Simulation summary

1. SnCdSbP (Cc): r2SCAN+rVV10 (remark: may be too low, without LO-TO splitting) highest lattice vibrational frequency 326 cm^-1
2. orthorhombic Zn₂BaAs₂: r2SCAN meta-GGA relative change in cell parameter a (%) for a relative volume change of 1% 0.43, Δb/b (%) per 1% ΔV/V 0.31, percentage lattice strain Δc/c at 1% volume dilatation 0.26
3. AgYCaSe₃ (P2₁/m), hole-type charge carriers: HSE06 + SOC thermopower at 600 K for a doping level of 1e+18 cm⁻³ 602 μV/K, thermopower at 600 K for a doping level of 1e+19 cm⁻³ 404 μV/K, thermopower at 600 K for a doping level of 1e+20 cm⁻³ 210 μV/K, thermopower at 600 K for a doping level of 1e+21 cm⁻³ 49 μV/K
4. CeKSiS₄ (P2₁/m): r2SCAN+rVV10 dNN(Si–S) 2.10 Å, dNN(Ce–S) 2.85 Å, dNN(K–S) 3.23 Å
5. HfPbS₃ (Pnma): r2SCAN meta-GGA dNN(Hf–S) 2.50 Å, dNN(Pb–S) 2.72 Å
6. ordered Cd₀.₂Zn₀.₈Se (I4̄m2): r2SCAN meta-GGA largest longitudinal component of the piezoelectric stress tensor in any direction 0.07 C/m², largest longitudinal piezoelectric charge coefficient 1.0 pC/N, max. shear d coefficient 2.1 pC/N, absolute value of the hydrostatic piezoelectric charge coefficient 0.0 pC/N, maximum g33 over all directions 11.1 mV m/N, largest squared electromechanical coupling coefficient for thickness vibration 0.0 %
7. η-Ni₆Mo₆C: r2SCAN meta-GGA (remark: without LO-TO splitting) maximum zone-center phonon frequency (no LO-TO splitting) 568 cm^-1
8. rocksalt CaS: r2SCAN meta-GGA mean linear thermal expansivity at 1000 K 14.3 10⁻⁶/K, mean linear thermal expansivity at 1300 K 14.3 10⁻⁶/K
9. Sr₂BaAs₂ (P3̄m1): r2SCAN+rVV10 mean on-site interatomic force constant (IFC) for Ba 47 N/m, mean on-site interatomic force constant (IFC) for Sr 73 N/m, mean on-site interatomic force constant (IFC) for As 70 N/m
10. NaSi2O4(OH)·H2O (Fdd2): r2SCAN meta-GGA ν of the strongest IR band 2549 cm^-1, band strength A of the most intense IR absorption 2721 km/mol, ΣI_IR 12468 km/mol, max. polar LO freq. 3675 cm^-1
11. Sc₂MgTe₄ (Fd3̄m): r2SCAN meta-GGA hole polaron coupling constant α 0.81, Frohlich parameter (electron) 0.72
12. Sr6ScAl(BO3)6 (R-3), holes: r2SCAN + SOC (remark: The holes are so heavy that they may hop rather than move in bands, which the calculation assumes) thermopower at 300 K for a doping level of 1e+18 cm⁻³ 792 μV/K, thermopower at 300 K for a doping level of 1e+19 cm⁻³ 594 μV/K, thermopower at 300 K for a doping level of 1e+20 cm⁻³ 395 μV/K, thermopower at 300 K for a doping level of 1e+21 cm⁻³ 196 μV/K
13. CaZnOS (Cmc21): r2SCAN meta-GGA rms atomic displacement of calcium per Cartesian direction at 0 K 0.050 Å, rms atomic displacement of zinc per Cartesian direction at 0 K 0.045 Å, rms atomic displacement of oxygen per Cartesian direction at 0 K 0.057 Å, rms atomic displacement of sulfur per Cartesian direction at 0 K 0.051 Å
14. Co₂NiF₆ (P4₂/mnm): r2SCAN+U highest lattice vibrational frequency 533 cm^-1, frequency of the uppermost LO branch as q → 0 532 cm^-1, first moment of the normalized phonon density of states 278 cm^-1, Debye temperature from the mean phonon frequency 533 K, largest phonon DOS gap 0 cm^-1, zero-point energy 51.6 meV per atom
15. ordered CdGeAs₁.₅P₀.₅ (C2): r2SCAN and r2SCAN+rVV10 max. polar LO freq. 369 cm^-1
16. GaIn₂F₅ (P4/mmm): HSE06 hybrid DFT high-frequency dielectric constant ε∞ 2.94, index of refraction (n) 1.72, birefringence Δn 0.077, optical reflectivity at photon energies below Eg 0.069, high-frequency polarizability α∞ 13.9 Å³ per formula unit
17. baddeleyite-type NbON, hole-type charge carriers: r2SCAN + SOC thermopower at 900 K for a doping level of 1e+18 cm⁻³ 809 μV/K, thermopower at 900 K for a doping level of 1e+19 cm⁻³ 611 μV/K, thermopower at 900 K for a doping level of 1e+20 cm⁻³ 414 μV/K, thermopower at 900 K for a doping level of 1e+21 cm⁻³ 227 μV/K
18. Cu₂GeTe₃ (Imm2): PBEsol + SOC superconducting Tc for a Coulomb pseudopotential of 0.10 0.00 K, superconducting Tc for a Coulomb pseudopotential of 0.16 0.00 K
19. wurtzite Ge₀.₅Si₀.₅ (P6₃mc): r2SCAN + SOC (remark: The undoped crystal's own electrons and holes change the coefficient by 10 μV/K or more up to 10¹⁸ per cm³ at 600 K and up to 10¹⁹ at 900 K, and the second set's often at heavier doping and lower temperature too. Those values, of which some even have their sign reversed, hang on the gap, and on giving electrons and holes the same relaxation time. r2SCAN usually makes a gap too narrow. HSE06 gives these bands a gap of 0.91 eV) intrinsic σ/τ along the a axis at 300 K 2.9e-05 ×10¹⁸ per Ω m s, intrinsic σ/τ along the a axis at 600 K 0.034 ×10¹⁸ per Ω m s, intrinsic σ/τ along the a axis at 900 K 0.47 ×10¹⁸ per Ω m s, σc/τ (undoped, 300 K) 1.5e-05 ×10¹⁸ per Ω m s, σc/τ (undoped, 600 K) 0.019 ×10¹⁸ per Ω m s, σc/τ (undoped, 900 K) 0.27 ×10¹⁸ per Ω m s
20. kieserite-type MgSeO₄·H₂O (C2/c), negative charge carriers (e⁻): HSE06 + SOC thermopower at 600 K for a doping level of 1e+18 cm⁻³ -500 μV/K, thermopower at 600 K for a doping level of 1e+19 cm⁻³ -305 μV/K, thermopower at 600 K for a doping level of 1e+20 cm⁻³ -129 μV/K
21. ZnBa₂GeO (P2₁/m): r2SCAN+rVV10 square root of the a-axis mean-square displacement of Ba at 298 K 0.100 Å, rms displacement of Ba along the b axis at 298 K 0.114 Å, root-mean-square displacement of barium along the c axis at 298 K 0.108 Å, square root of the a-axis mean-square displacement of Zn at 298 K 0.096 Å, rms displacement of Zn along the b axis at 298 K 0.096 Å, root-mean-square displacement of zinc along the c axis at 298 K 0.113 Å
22. Co2Si (Pnma): r2SCAN meta-GGA pressure coefficient dω/dp of the highest optical phonon 3.1 cm-1/GPa, Grüneisen parameter γi of the highest-wavenumber mode 1.67, minimum mode Grüneisen parameter for frequencies at or above 50 cm-1 1.2, bulk modulus B 232 GPa
23. Cd4Te3Se (P-43m), electrons: HSE06 + SOC thermopower at 900 K for a doping level of 1e+18 cm⁻³ -353 μV/K, thermopower at 900 K for a doping level of 1e+19 cm⁻³ -172 μV/K
24. vacancy-ordered double perovskite ZrCs₂Cl₆, hole-type charge carriers: r2SCAN + SOC thermopower at 300 K for a doping level of 1e+18 cm⁻³ 739 μV/K, thermopower at 300 K for a doping level of 1e+19 cm⁻³ 540 μV/K, thermopower at 300 K for a doping level of 1e+20 cm⁻³ 344 μV/K, thermopower at 300 K for a doping level of 1e+21 cm⁻³ 153 μV/K